Cu2ZnSiTeS3 (Cm)
functional: DFT-r2SCAN
r2SCAN-BTE phonon thermal conductivity at room temperature, maximised over all directions: 6.50 W m-1 K-1

rhombohedral SrIn₂N₂ (R-3m)
functional: DFT-r2SCAN
r2SCAN-BTE phonon thermal conductivity at room temperature, maximised over all directions: 16.74 W m-1 K-1